Computed values

GeSi7 (No. 146), As_{Ge}, 1-in-4 replacement
functional: WC
remark: doubtful: it includes the strain energy of another functional's geometry
energy of substitution: 0.09 eV

SrTiGeO5 (P21/c), Ga substituting for Ge, 1 in 4
functional: RPBE
remark: doubtful: it includes the strain energy of another functional's geometry
energy of substitution: 1.59 eV

Ca3PCl3 (No. 221), Ge_{P}, 1-in-4 replacement
functional: revTPSS
remark: doubtful: it includes the strain energy of another functional's geometry
energy of substitution: 2.89 eV

Na2SO4-V, Cl_{O}, 1-in-16 replacement
functional: DFT (LDA)
remark: doubtful: it includes the strain energy of another functional's geometry
energy of substitution: 3.40 eV

InGa2PAs2 (No. 156), Cd_{Ga} (next to 1 As and 3 P), 1-in-8 replacement
functional: PW91
remark: doubtful: it includes the strain energy of another functional's geometry
energy of substitution: 0.76 eV

LaZnSbS (No. 129), Sr_{La}, 1-in-8 replacement
functional: DFT-r2SCAN
energy of substitution: 1.44 eV

scandium indium nitride Sc2InN3 (No. 164), C_{N} (next to 3 In and 3 Sc), 1-in-12 replacement
functional: MACE-MPA-0 (machine-learned potential)
energy of substitution: 2.60 eV

HgZnTe2 (R3m), Ga substituting for Zn, 1 in 7
functional: DFT-PBEsol
energy of substitution: 0.84 eV

zinc-blende GaP (No. 216), S_{P}, 1-in-16 replacement
functional: WC
remark: doubtful: it includes the strain energy of another functional's geometry
energy of substitution: 0.58 eV

Ga2NP (P-4m2), C substituting for N, 1 in 8
functional: DFT-PBE
energy of substitution: 1.84 eV

TaNbCN (No. 156), P_{C}, 1-in-9 replacement
functional: SCAN
remark: doubtful: it includes the strain energy of another functional's geometry
energy of substitution: 2.33 eV

TiHfCN (R3m), Zr substituting for Hf, 1 in 7
functional: DFT-PBE
energy of substitution: 0.09 eV

tetragonal BaSnF4, Ga_{Sn}, 1-in-4 replacement
functional: vdW-DF
remark: doubtful: it includes the strain energy of another functional's geometry
energy of substitution: 0.92 eV

Cd2Zn3S4Se (Cm), P substituting for S (site 4 of 4), 1 in 12
functional: DFT-PBE
energy of substitution: 2.15 eV

In4P2AsSb (No. 1), Ge_{Sb}, 1-in-4 replacement
functional: DFT-PBEsol
energy of substitution: 0.69 eV

Th3Al2 intermetallic (No. 127), Y_{Th} (14-fold site), 1-in-18 replacement
functional: r²SCAN+SOC
remark: doubtful: it includes the strain energy of another functional's geometry
energy of substitution: -0.41 eV